Q: What does DFT (r2SCAN) give for tetragonal AlOF (space group I4/mmm, no. 139)?
A: The volume is 10.0 Å3/atom.

Task: estimate the DFT (r2SCAN) result for tetragonal CoCaN (space group P4_2/mmc, no. 131).
Answer: volume 14.9 Å3/atom

Q: What does DFT (r2SCAN) give for FeCoB (space group P4/mbm)?
A: The volume is 8.9 Å3/atom.

Q: What does r²SCAN+U give for tetragonal FeAgO2 (space group I-42d, no. 122)?
A: The mass density is 5.86 g/cm^3 and the decomposition energy (negative if stable) is 83 meV per atom.
As measured, FeAgO2 (delafossite, R-3m) has a density of 6.39 g/cm³ (single crystal, Berman balance in toluene).

Q: What does r²SCAN+U give for tetragonal FeCsF4 (space group P4/mmm, no. 123)?
A: The volume is 17.0 Å3/atom.

Task: estimate the hybrid DFT (HSE06) result for rhombohedral Zn2Y4As2O5 (space group R-3m, no. 166).
Answer: calculated band-gap energy 1.51 eV

Q: What does DFT (PBE) give for MnNi5Sb2 (space group P4/nmm)?
A: The calculated band-gap energy is 0.00 eV.

Task: estimate the r²SCAN+U result for hexagonal FeCuO2.
Answer: mass density 5.50 g/cm^3 and decomposition energy (negative if stable) 10 meV per atom
When FeCuO2 (delafossite, R-3m) is measured, the density is 5.41 g/cm³.